Calculations on Cl-doped 2H-MoSe2 (P63/mmc, 6.25% of Se sites substituted, 2.0×10²¹ cm⁻³) (bulk layered host, neutral dopants in periodic supercell geometry, lattice held at undoped r2SCAN+rVV10 values, site sym. 3m, w/o SOC) with HSE06 on r2SCAN+rVV10 geometries (remark: not checked against measurements; another form is close in energy, and other methods may prefer it; unreliable, as the coarse k-mesh may polarize the carriers falsely; its carriers are neither clearly free nor bound) yield a total spin moment per impurity of 0.99 μ_B, a Cl magnetic moment of 0.04 μ_B and a local magnetic moment on the neighbors of Cl of 1.31 μ_B.
Calculations on diamond (Fd-3m) with In on 3.12% of the C sites (5.5×10²¹ cm⁻³) (periodic array of neutral dopants, at the undoped r2SCAN lattice, site symmetry -43m) with r2SCAN (remark: not checked against measurements; the moment in the relaxation may come from a coarse k-mesh) yield a total spin moment per impurity of 0.82 μ_B.
Calculations on GaAlAs2 (space group P-4m2) in which C replaces 6.25% of the Al atoms (6.8×10²⁰ cm⁻³) (ordered alloy phase, periodic dopants in the neutral charge state, undoped r2SCAN lattice vectors, spin-orbit effects omitted) with TASK on r2SCAN geometries (remark: not checked against measurements) yield a total spin moment per impurity of 0.96 μ_B, a C magnetic moment of 0.16 μ_B and a local magnetic moment on the neighbors of C of 0.20 μ_B.
Calculations on α-Ga2O3 (R-3c) with Mo/(Mo+Ga) = 3.12% (1.3×10²¹ cm⁻³) (periodic charge-neutral doping, pristine r2SCAN lattice constants, SOC not included) with LAK on r2SCAN geometries (remark: not checked against measurements) yield a total spin moment per impurity of 3 μ_B, a Mo magnetic moment of 2.51 μ_B and a local magnetic moment on the neighbors of Mo of 0.14 μ_B.
Calculations on 2H-MoTe2 (P63/mmc) with Re on 2% of the Mo sites (2.6×10²⁰ cm⁻³) (bulk layered crystal, periodic array of neutral dopants, at the undoped r2SCAN+rVV10 lattice, site symmetry mm2, no spin-orbit coupling) with LAK on r2SCAN+rVV10 geometries (remark: not checked against measurements; another form is close in energy, and other methods may prefer it) yield a total spin moment per impurity of 1 μ_B, a Re magnetic moment of 0.71 μ_B and a local magnetic moment on the neighbors of Re of -0.05 μ_B.
With TASK on r2SCAN geometries, we obtain for CdTe (F-43m) at a substitutional In doping level of 9.0×10²⁰ cm⁻³ (Cd-site dopant fraction x = 6.25%) (periodic impurity array (q = 0), undoped r2SCAN+rVV10 latt. params., w/o SOC) (remark: not checked against measurements; its carriers are neither clearly free nor bound) a total spin moment per impurity of 0.98 μ_B, an In magnetic moment of 0.17 μ_B and a local magnetic moment on the neighbors of In of 0.38 μ_B.